ThCo2Al5 (Immm), (001) surface, no spin
functional: r2SCAN
work function Φ: 3.68 eV

Th2MgGe2 (P4/mbm), (310) surface plane
functional: r2SCAN
work function Φ: 3.43 eV

PrMn2Ge2 (I4/mmm), (104) surface plane
functional: r2SCAN
work function Φ: 3.71 eV

TiSCl (Pmmn), (012) surface plane
functional: r²SCAN+rVV10
work function Φ: 5.27 eV

CaNi2SiP (P4/nmm), (103) surface plane, spin-unpolarized
functional: r2SCAN
work function Φ: 3.85 eV

Ti2VC3 (Immm), (103) surface plane
functional: r2SCAN
work function Φ: 4.10 eV

Zr4CuN2 (Cmcm), (023) surface plane
functional: r2SCAN
work function Φ: 3.43 eV

cobalt distannide (I4/mcm), (211) surface plane
functional: r2SCAN
work function Φ: 4.38 eV

Pd4AuB (C2/m), (111) surface plane
functional: r2SCAN
work function Φ: 5.08 eV

Ta2NiSi2 (C2/m), (111) surface, no spin
functional: r2SCAN
work function Φ: 4.70 eV

L12 triiron aluminide (Pm-3m), (221) surface plane
functional: r2SCAN
work function Φ: 4.34 eV

Th2ScGa2 (P4/mbm), (310) surface plane
functional: r2SCAN
work function Φ: 3.51 eV